DFT results

ωB97M-V/SMD//B3LYP-D4 gives the aqueous cleavage of the Si-N bond of Si(OH)3-NHSiH3 (a cluster model of silicon nitride) by HO2⁻ (keeping its O-O bond) (3 further explicit waters, etchant at 1 mol/L, associative path) (remark: this method missed its lab check) an electronic energy of INT3 (adduct) relative to the separated reactants of -48.9 kJ mol⁻¹, an electronic energy of the fourth transition state (Si–N bond breaking) with respect to the isolated reactants of -44.3 kJ mol⁻¹ and an E_elec(PC) rel. to isolated reactants of -84.5 kJ mol⁻¹.
ωB97M-V/SMD//B3LYP-D4 predicts that the aqueous cleavage of the Si-O bond of Si(OH)F2-OSiH3 (a cluster model of SiO2) by water (helped by acetic acid) (3 further explicit waters, etchant at 1 mol/L, associative path) (remark: this method missed its lab check) has an electronic energy of INT3 (adduct) relative to the separated reactants of -21.4 kJ mol⁻¹, an electronic energy of the fourth transition state (Si–O bond breaking) with respect to the isolated reactants of -17.5 kJ mol⁻¹ and an E_elec(PC) rel. to isolated reactants of -30.1 kJ mol⁻¹.
ωB97M-V/SMD//B3LYP-D4 gives Si–O bond scission in aqueous SiF3-OSiH3, a molecular model of SiO2, by H2O with the aid of H3PO4 (associative pathway, 3 additional explicit waters, etchant concentration 1 mol/L) (remark: this method missed its lab check) an electronic energy of INT3 (adduct) relative to the separated reactants of -28.0 kJ mol⁻¹, an electronic energy of the fourth transition state (Si–O bond breaking) with respect to the isolated reactants of -15.1 kJ mol⁻¹ and an E_elec(PC) rel. to isolated reactants of -40.4 kJ mol⁻¹.
ωB97M-V/SMD//B3LYP-D4 predicts that the aqueous cleavage of the Si-O bond of SiF3-OSO2OH (a cluster model of SiO2 in sulfuric acid) by F⁻ (3 further explicit waters, etchant at 1 mol/L, associative path) (remark: this method missed its lab check) has an electronic energy of INT3 (adduct) relative to the separated reactants of -195.0 kJ mol⁻¹, an electronic energy of the fourth transition state (Si–O bond breaking) with respect to the isolated reactants of -194.9 kJ mol⁻¹ and an E_elec(PC) rel. to isolated reactants of -229.1 kJ mol⁻¹.
ωB97M-V/SMD//B3LYP-D4 gives the aqueous cleavage of the Hf-N bond of Hf(NH2)3-NHHf(NH2)3 (a cluster model of a nitrogen-rich nitride of Hf) by HF2⁻ (3 added explicit waters, c(etchant) = 1 mol/L, via initial addition of the new group to the metal) (remark: this method missed its lab check; includes the metal's uptake of water; the metal may hold too few waters; forms with a further bridge, which can be much lower, were left out) an electronic energy of the third intermediate relative to the separated reactants (with the bond whole and a new group other than water on the metal) of -558.2 kJ/mol, an electronic energy of the fourth transition state (Hf–N bond breaking) with respect to the isolated reactants of -511.6 kJ mol⁻¹ and an E_elec(PC) rel. to isolated reactants of -545.5 kJ mol⁻¹.
ωB97M-V/SMD//B3LYP-D4 gives aqueous Si-N bond scission in Si(NH2)2(OH)-NHSiH3 (a cluster representing silicon nitride) by HF in the presence of H3O⁺ (3 more waters included explicitly, 1 mol dm⁻³ etchant with its components already associated, proceeds associatively) (remark: this method missed its lab check) an electronic energy of INT3 (adduct) relative to the separated reactants of -185.5 kJ mol⁻¹, an electronic energy of the fourth transition state relative to the separated reactants (3 H transfers) of -159.6 kJ/mol, an electronic energy of the adduct formed as the fourth intermediate, taking the reactants at infinite separation as zero of -228.8 kJ mol⁻¹, a TS5 electronic energy for the Si–N scission step referenced to the reactants at infinite separation of -194.9 kJ mol⁻¹ and an E_elec(PC) rel. to isolated reactants of -226.5 kJ mol⁻¹.
ωB97M-V/SMD//B3LYP-D4 predicts that HF2⁻-mediated Si–N bond breaking in the Si(NH2)2F-NHSiH3 cluster model of silicon nitride in water (associative pathway, 4 additional explicit waters, etchant concentration 1 mol/L) (remark: this method missed its lab check) has an electronic energy of INT3 (adduct) relative to the separated reactants of -94.9 kJ mol⁻¹, an Eel(TS4, H transfer) − Eel(separated reactants) of -72.2 kJ mol⁻¹, an electronic energy of the adduct formed as the fourth intermediate, taking the reactants at infinite separation as zero of -82.3 kJ mol⁻¹, an electronic energy of the fifth transition state relative to the separated reactants (H transfer) of -57.5 kJ/mol, a fifth-intermediate (adduct) electronic energy referenced to the reactants at infinite separation of -66.6 kJ mol⁻¹ and an electronic energy of the sixth transition state relative to the separated reactants (Si-N breaks) of -59.0 kJ/mol.
ωB97M-V/SMD//B3LYP-D4 gives the aqueous cleavage of the Si-O bond of Si(OH)F2-OSiH3 (a cluster model of SiO2) by HF2⁻ (2 further explicit waters, etchant at 1 mol/L, associative path) (remark: this method missed its lab check) an electronic energy of INT3 (adduct) relative to the separated reactants of -77.7 kJ mol⁻¹, an electronic energy of the fourth transition state (Si–O bond breaking) with respect to the isolated reactants of -67.6 kJ mol⁻¹ and an E_elec(PC) rel. to isolated reactants of -83.2 kJ mol⁻¹.
ωB97M-V/SMD//B3LYP-D4 gives the aqueous cleavage of the Si-O bond of SiF3-OSi(CH3)3 (a cluster model of a silylated oxide or low-k film) by HF with H3O⁺ (3 more waters included explicitly, 1 mol dm⁻³ etchant with its components already associated, proceeds associatively) (remark: this method missed its lab check) an electronic energy of INT3 (adduct) relative to the separated reactants of -66.5 kJ mol⁻¹, an electronic energy of the fourth transition state (Si–O bond breaking) with respect to the isolated reactants of -29.3 kJ mol⁻¹ and an E_elec(PC) rel. to isolated reactants of -38.2 kJ mol⁻¹.
ωB97M-V/SMD//B3LYP-D4 predicts that the aqueous cleavage of the Si-N bond of Si(OSiH3)(NH2)2-NHSiH3 (a cluster model of silicon oxynitride) by HF (3 further explicit waters, etchant at 1 mol/L, associative path) (remark: this method missed its lab check) has an electronic energy of INT3 (adduct) relative to the separated reactants of -110.4 kJ mol⁻¹, an Eel(TS4, H transfer) − Eel(separated reactants) of -98.4 kJ mol⁻¹, an electronic energy of the adduct formed as the fourth intermediate, taking the reactants at infinite separation as zero of -116.8 kJ mol⁻¹, a TS5 electronic energy for the Si–N scission step referenced to the reactants at infinite separation of -98.6 kJ mol⁻¹ and an E_elec(PC) rel. to isolated reactants of -174.9 kJ mol⁻¹.
ωB97M-V/SMD//B3LYP-D4 predicts that H3PO4-induced Si–O bond rupture in aqueous solution for the borosilicate glass model SiF3-OB(OH)2 (associative pathway, 3 additional explicit waters, etchant concentration 1 mol/L) (remark: this method missed its lab check) has an electronic energy of INT3 (adduct) relative to the separated reactants of -63.0 kJ mol⁻¹, an Eel(TS4, H transfer) − Eel(separated reactants) of -49.7 kJ mol⁻¹, an electronic energy of the adduct formed as the fourth intermediate, taking the reactants at infinite separation as zero of -49.6 kJ mol⁻¹, an electronic energy of the fifth transition state relative to the separated reactants (Si-O breaks and H transfer) of -45.3 kJ/mol and an E_elec(PC) rel. to isolated reactants of -54.1 kJ mol⁻¹.
ωB97M-V/SMD//B3LYP-D4 predicts that the silicon nitride wet-etch step in which H2O cleaves the Si-N bond of the model cluster Si(NH2)F2-NH2 in aqueous solution (associative route in pure H₂O, 3 explicit waters in addition to the reactants) (remark: this method missed its lab check) has an electronic energy of INT3 (adduct) relative to the separated reactants of -95.3 kJ mol⁻¹, an electronic energy of the fourth transition state (Si–N bond breaking) with respect to the isolated reactants of -52.7 kJ mol⁻¹ and an E_elec(PC) rel. to isolated reactants of -127.8 kJ mol⁻¹.
ωB97M-V/SMD//B3LYP-D4 predicts that Ge–O bond cleavage in Ge(OH)2F-OGe(OH)3 (a cluster model of GeO2) by F⁻ in aqueous solution (associative pathway, 3 additional explicit waters, etchant concentration 1 mol/L) (remark: this method missed its lab check) has an electronic energy of INT3 (adduct) relative to the separated reactants of -89.9 kJ mol⁻¹, an electronic energy of the fourth transition state (Ge–O bond breaking) with respect to the isolated reactants of -90.0 kJ mol⁻¹ and an E_elec(PC) rel. to isolated reactants of -117.5 kJ mol⁻¹.
ωB97M-V/SMD//B3LYP-D4 predicts that the neutral hydrolysis of the B–O bond of the borosilicate glass model cluster B(OH)F–OSi(OH)3 in water (associative route in pure H₂O, 3 explicit waters in addition to the reactants) (remark: this method missed its lab check) has an electronic energy of INT3 (adduct) relative to the separated reactants of -30.5 kJ mol⁻¹, an electronic energy of the fourth transition state (B–O bond breaking) with respect to the isolated reactants of -29.9 kJ mol⁻¹ and an E_elec(PC) rel. to isolated reactants of -49.9 kJ mol⁻¹.
ωB97M-V/SMD//B3LYP-D4 predicts that aqueous Si-N acid hydrolysis of Si(NH2)2F-NHSiH3 (SiN cluster model) with H3O⁺ (associative pathway, 2 additional explicit waters, etchant concentration 1 mol/L) (remark: this method missed its lab check) has an electronic energy of INT3 (adduct) relative to the separated reactants of -142.9 kJ mol⁻¹, an electronic energy of the fourth transition state relative to the separated reactants (2 H transfers) of -112.7 kJ/mol, an electronic energy of the adduct formed as the fourth intermediate, taking the reactants at infinite separation as zero of -194.7 kJ mol⁻¹, a TS5 electronic energy for the Si–N scission step referenced to the reactants at infinite separation of -161.1 kJ mol⁻¹ and an E_elec(PC) rel. to isolated reactants of -188.9 kJ mol⁻¹.
ωB97M-V/SMD//B3LYP-D4 gives the aqueous cleavage of the Si-O bond of SiF3-OSiH3 (a cluster model of SiO2) by water (helped by HF) (3 further explicit waters, etchant at 1 mol/L, associative path) (remark: this method missed its lab check) an electronic energy of INT3 (adduct) relative to the separated reactants of -29.0 kJ mol⁻¹, an electronic energy of the fourth transition state (Si–O bond breaking) with respect to the isolated reactants of -16.6 kJ mol⁻¹ and an E_elec(PC) rel. to isolated reactants of -34.1 kJ mol⁻¹.
ωB97M-V/SMD//B3LYP-D4 gives OH⁻-mediated Si–N bond breaking in the Si(NH2)3-NHSi(OH)3 cluster model of silicon nitride in water (associative pathway, 3 additional explicit waters, etchant concentration 1 mol/L) (remark: this method missed its lab check) an electronic energy of INT3 (adduct) relative to the separated reactants of -103.3 kJ mol⁻¹, an Eel(TS4, H transfer) − Eel(separated reactants) of -84.9 kJ mol⁻¹, an electronic energy of the adduct formed as the fourth intermediate, taking the reactants at infinite separation as zero of -89.0 kJ mol⁻¹, a TS5 electronic energy for the Si–N scission step referenced to the reactants at infinite separation of -76.2 kJ mol⁻¹ and an E_elec(PC) rel. to isolated reactants of -151.8 kJ mol⁻¹.
ωB97M-V/SMD//B3LYP-D4 predicts that Si–O bond cleavage in Si(OH)F2-OSiH3 (a cluster model of SiO2) by F⁻ in aqueous solution (associative pathway, 6 additional explicit waters, etchant concentration 1 mol/L) (remark: this method missed its lab check) has an electronic energy of INT3 (adduct) relative to the separated reactants of -40.3 kJ mol⁻¹, an Eel(TS4, H transfer) − Eel(separated reactants) of -40.4 kJ mol⁻¹, an electronic energy of the adduct formed as the fourth intermediate, taking the reactants at infinite separation as zero of -52.2 kJ mol⁻¹, a TS5 electronic energy for the Si–O scission step referenced to the reactants at infinite separation of -44.8 kJ mol⁻¹ and an E_elec(PC) rel. to isolated reactants of -79.4 kJ mol⁻¹.
ωB97M-V/SMD//B3LYP-D4 predicts that aqueous-phase Si–O bond scission by H2O, assisted by H3PO4, in the SiF3–OB(OH)2 cluster model of borosilicate glass (associative pathway, 3 additional explicit waters, etchant concentration 1 mol/L) (remark: this method missed its lab check) has an electronic energy of INT3 (adduct) relative to the separated reactants of -34.1 kJ mol⁻¹, an electronic energy of the fourth transition state (Si–O bond breaking) with respect to the isolated reactants of -31.1 kJ mol⁻¹ and an E_elec(PC) rel. to isolated reactants of -50.5 kJ mol⁻¹.
ωB97M-V/SMD//B3LYP-D4 predicts that the aqueous cleavage of the Si-N bond of Si(NH2)2-NH in the ring Si(NH2)2NH(SiH2NH)2 (a cluster model of silicon nitride) by HF (3 further explicit waters, etchant at 1 mol/L, associative path) (remark: this method missed its lab check) has an electronic energy of INT3 (adduct) relative to the separated reactants of -82.7 kJ mol⁻¹, an electronic energy of the adduct formed as the fourth intermediate, taking the reactants at infinite separation as zero of -82.6 kJ mol⁻¹, an electronic energy of the fourth transition state (Si–N bond breaking) with respect to the isolated reactants of -75.6 kJ mol⁻¹ and an E_elec(PC) rel. to isolated reactants of -152.5 kJ mol⁻¹.
ωB97M-V/SMD//B3LYP-D4 predicts that Si-O bond breaking by HF (aqueous, SiO_xN_y cluster model Si(OSiH3)2(NH2)-OSiH3) (associative pathway, 3 additional explicit waters, etchant concentration 1 mol/L) (remark: this method missed its lab check) has an electronic energy of INT3 (adduct) relative to the separated reactants of -79.0 kJ mol⁻¹, an electronic energy of the adduct formed as the fourth intermediate, taking the reactants at infinite separation as zero of -78.8 kJ mol⁻¹ and an E_elec(PC) rel. to isolated reactants of -102.5 kJ mol⁻¹.
ωB97M-V/SMD//B3LYP-D4 predicts that F⁻-mediated hydrolysis of the Si–O linkage in the SiO2 model compound Si(OSiH3)(OH)2-OSiH3 under aqueous conditions (associative pathway, 3 additional explicit waters, etchant concentration 1 mol/L) (remark: this method missed its lab check) has an electronic energy of INT3 (adduct) relative to the separated reactants of -17.2 kJ mol⁻¹, an electronic energy of the fourth transition state (Si–O bond breaking) with respect to the isolated reactants of -13.8 kJ mol⁻¹ and an E_elec(PC) rel. to isolated reactants of -53.9 kJ mol⁻¹.
ωB97M-V/SMD//B3LYP-D4 gives Si–N bond cleavage by F⁻ in the silicon nitride cluster model Si(NH2)2F-NHSiH3 in aqueous solution (associative pathway, 2 additional explicit waters, etchant concentration 1 mol/L) (remark: this method missed its lab check) an electronic energy of INT3 (adduct) relative to the separated reactants of -60.3 kJ mol⁻¹, an Eel(TS4, H transfer) − Eel(separated reactants) of -21.7 kJ mol⁻¹, an electronic energy of the adduct formed as the fourth intermediate, taking the reactants at infinite separation as zero of -29.2 kJ mol⁻¹, an electronic energy of the fifth transition state relative to the separated reactants (Si-N breaks and H transfer) of -12.8 kJ/mol and an E_elec(PC) rel. to isolated reactants of -98.2 kJ mol⁻¹.
ωB97M-V/SMD//B3LYP-D4 predicts that the aqueous cleavage of the In-O bond of In(OH)2(H2O)-OZn(OH)(H2O)2 (a cluster model of an oxide of In, Ga, Zn or Sn, such as IGZO or ITO) by H2O2 (keeping its O-O bond) (3 added explicit waters, c(etchant) = 1 mol/L, via initial addition of the new group to the metal) (remark: this method missed its lab check; includes the metal's uptake of water; the metal may hold too few waters; forms with a further bridge, which can be much lower, were left out) has an electronic energy of the third intermediate relative to the separated reactants (with the bond whole and a new group other than water on the metal) of -46.4 kJ/mol, an electronic energy of the fourth transition state (In–O bond breaking) with respect to the isolated reactants of -31.7 kJ mol⁻¹ and an E_elec(PC) rel. to isolated reactants of -54.9 kJ mol⁻¹.